{"formula": "gas-phase reaction V(NEt2)4 + NH3 → V(NH2)(NEt2)3 + HNEt2", "xc": "transition-state theory on ωB97M-V//PBE0-D3(BJ)", "remark": "not checked against measurements; the barrier from the reactants' complex may be much higher", "log10 of the effective first-order rate constant in s⁻¹ for 100 Pa of coreactant at 200 °C": -7.7, "log10 of the effective first-order rate constant in s⁻¹ for 100 Pa of coreactant at 300 °C": -6.1, "log10 of the effective first-order rate constant in s⁻¹ for 100 Pa of coreactant at 400 °C": -4.9}
{"formula": "the gas-phase reaction SiHMe(OEt)2 + H2O → SiH(OH)(OEt)2 + CH4", "xc": "transition-state theory on r²SCAN-D4//PBE0-D3(BJ)", "remark": "not checked against measurements; the barrier from the reactants' complex may be much higher", "log10 of the effective first-order rate constant in s⁻¹ for 100 Pa of coreactant at 200 °C": -15.2, "log10 of the effective first-order rate constant in s⁻¹ for 100 Pa of coreactant at 300 °C": -12.3, "log10 of the effective first-order rate constant in s⁻¹ for 100 Pa of coreactant at 400 °C": -10.3}
{"formula": "gas-phase reaction BH3 + H2O → BH2(OH) + H2", "xc": "transition-state theory on ωB97M-V//PBE0-D3(BJ)", "remark": "not checked against measurements; the barrier from the reactants' complex may be much higher", "log10 of the effective first-order rate constant in s⁻¹ for 100 Pa of coreactant at 200 °C": -0.8, "log10 of the effective first-order rate constant in s⁻¹ for 100 Pa of coreactant at 300 °C": -0.1, "log10 of the effective first-order rate constant in s⁻¹ for 100 Pa of coreactant at 400 °C": 0.4}
{"formula": "the gas-phase reaction Co(MeCp)2 + HF → Co(MeCp)F + MeCpH", "xc": "transition-state theory on ωB97M(2)//PBE0-D3(BJ)", "remark": "not checked against measurements; the saddle lies below the separated products; far from the other functionals; a ground state's spin is unsure; the products need a change of spin; the barrier from the reactants' complex may be much higher", "log10 of the effective first-order rate constant in s⁻¹ for 100 Pa of coreactant at 200 °C": -12.7, "log10 of the effective first-order rate constant in s⁻¹ for 100 Pa of coreactant at 300 °C": -9.9, "log10 of the effective first-order rate constant in s⁻¹ for 100 Pa of coreactant at 400 °C": -8.0}
{"formula": "gas-phase reaction WCp2H2 + HF → WCp2HF + H2", "xc": "transition-state theory on CCSD(T)//PBE0-D3(BJ)", "remark": "not checked against measurements; the barrier from the reactants' complex may be much higher", "log10 of the effective first-order rate constant in s⁻¹ for 100 Pa of coreactant at 200 °C": -16.2, "log10 of the effective first-order rate constant in s⁻¹ for 100 Pa of coreactant at 300 °C": -12.7, "log10 of the effective first-order rate constant in s⁻¹ for 100 Pa of coreactant at 400 °C": -10.3}
{"formula": "gas-phase reaction Te(tBu)2 + H2O → Te(tBu)(OH) + isobutane", "xc": "transition-state theory on r²SCAN-D4//PBE0-D3(BJ)", "remark": "not checked against measurements; the barrier from the reactants' complex may be much higher", "log10 of the effective first-order rate constant in s⁻¹ for 100 Pa of coreactant at 200 °C": -19.9, "log10 of the effective first-order rate constant in s⁻¹ for 100 Pa of coreactant at 300 °C": -15.9, "log10 of the effective first-order rate constant in s⁻¹ for 100 Pa of coreactant at 400 °C": -13.1}
{"formula": "gas-phase reaction TaI5 + NH3 → TaI4(NH2) + HI", "xc": "transition-state theory on CCSD(T)//ωB97M-V", "remark": "not checked against measurements; the barrier from the reactants' complex may be much higher", "log10 of the effective first-order rate constant in s⁻¹ for 100 Pa of coreactant at 200 °C": -1.4, "log10 of the effective first-order rate constant in s⁻¹ for 100 Pa of coreactant at 300 °C": -0.7, "log10 of the effective first-order rate constant in s⁻¹ for 100 Pa of coreactant at 400 °C": -0.2}
{"formula": "gas-phase reaction CuCp + H2O → Cu(OH) + CpH", "xc": "transition-state theory on ωB97M(2)//PBE0-D3(BJ)", "remark": "not checked against measurements; the saddle lies below the separated products; the barrier from the reactants' complex may be much higher", "log10 of the effective first-order rate constant in s⁻¹ for 100 Pa of coreactant at 200 °C": -0.8, "log10 of the effective first-order rate constant in s⁻¹ for 100 Pa of coreactant at 300 °C": 0.7, "log10 of the effective first-order rate constant in s⁻¹ for 100 Pa of coreactant at 400 °C": 1.7}
{"formula": "gas-phase reaction Ga(hfac)3 + H2O → Ga(OH)(hfac)2 + Hhfac", "case": "hfac: hexafluoroacetylacetonato", "xc": "transition-state theory on ωB97M(2)//PBE0-D3(BJ)", "remark": "not checked against measurements; the saddle lies below the separated products; the barrier from the reactants' complex may be much higher", "log10 of the effective first-order rate constant in s⁻¹ for 100 Pa of coreactant at 200 °C": -6.4, "log10 of the effective first-order rate constant in s⁻¹ for 100 Pa of coreactant at 300 °C": -4.9, "log10 of the effective first-order rate constant in s⁻¹ for 100 Pa of coreactant at 400 °C": -3.9}
{"formula": "gas-phase reaction GaEt3 + H2S → GaEt2(SH) + C2H6", "xc": "transition-state theory on ωB97M(2)//PBE0-D3(BJ)", "remark": "not checked against measurements; the barrier from the reactants' complex may be much higher", "log10 of the effective first-order rate constant in s⁻¹ for 100 Pa of coreactant at 200 °C": -2.8, "log10 of the effective first-order rate constant in s⁻¹ for 100 Pa of coreactant at 300 °C": -1.9, "log10 of the effective first-order rate constant in s⁻¹ for 100 Pa of coreactant at 400 °C": -1.2}
{"formula": "gas-phase reaction Y(dmap)3 + H2O → Y(OH)(dmap)2 + Hdmap", "case": "dmap: 1-dimethylamino-2-propoxo", "xc": "transition-state theory on r²SCAN-D4//PBE0-D3(BJ)", "remark": "not checked against measurements; the saddle lies below the separated products; the reactants first form a complex; the barrier from the reactants' complex may be much higher", "log10 of the effective first-order rate constant in s⁻¹ for 100 Pa of coreactant at 200 °C": 5.5, "log10 of the effective first-order rate constant in s⁻¹ for 100 Pa of coreactant at 300 °C": 6.3, "log10 of the effective first-order rate constant in s⁻¹ for 100 Pa of coreactant at 400 °C": 6.3}
{"formula": "gas-phase reaction Al(NEtMe)3 + H2O → Al(NEtMe)2(OH) + HNEtMe", "xc": "transition-state theory on ωB97M-V//PBE0-D3(BJ)", "remark": "not checked against measurements; the saddle lies below the separated products; the reactants first form a complex; the barrier from the reactants' complex may be much higher; at the collision or kT/h limit", "log10 of the effective first-order rate constant in s⁻¹ for 100 Pa of coreactant at 200 °C": 7.0}